First-principles data

LaF3(0001), ligand transfer F* + SiCl4 → Cl* + SiFCl3, which hands Cl to a top La atom (originally bonded to 9 F; already with 2 Cl in place of as many F), 1.33 nm² cell by r²SCAN+rVV10 (remark: other bonds change too) → Cl-La distance at the transition state (a bond that the reaction forms) 3.20 Å, Si-F distance at the transition state (a bond that the reaction forms) 1.66 Å, Si-Cl distance at the transition state (a bond that the reaction breaks) 2.44 Å, F-La distance at the transition state (a bond that the reaction breaks, shorter of two) 2.49 Å, F-La distance at the transition state (a bond that the reaction breaks, longer of two) 3.33 Å, lower bound on the transition state's imaginary frequency 52 cm-1